At the r2SCAN meta-GGA level, CuBiTe (Pmn21) shows a lowest zone-center optical phonon frequency (negative if imaginary) of 46.06 1/cm.
At the DFT (PBEsol) level, MgCN2 (magnesium cyanamide) (R-3m, #166) (+2.25% shear, axes [11-20] and [1-100]) shows a lowest zone-center optical phonon frequency (negative if imaginary) of 250.2 1/cm, a relative permittivity εr (electronic contribution, averaged over directions) of 3.420 and a directionally averaged long-wavelength refractive index of 1.849.
At the PET-OMAD-S+D3(BJ) (machine-learned potential) level, CO2 (carbon dioxide) (C2/c, #15) shows a lowest zone-center optical phonon frequency (negative if imaginary) of -47.03 1/cm.
According to DFT (PBEsol), Mg6SSe2Te3 (Pm) has a lowest zone-center optical phonon frequency (negative if imaginary) of 36.04 1/cm.